Simulation summary

crystal  case  functional  conduction band minimum below the vacuum level [eV]
ordered Sn$_{0.5}$Ge$_{0.5}$Se$_{2}$  atomically thin sheet, biaxially strained in plane by +1.2%  DFT (PBEsol)  5.57